compound & space group & case & method & magnetization M [μB/atom] \\
\hline
CoNi2Al2(0001) surface & R-3m & 9.7 Å thin film & DFT (PBEsol) & 0.07 \\
PtFeO2 & R-3m & (11-20) surface, 5.6 Å film & hybrid DFT (HSE06) & 1.25 \\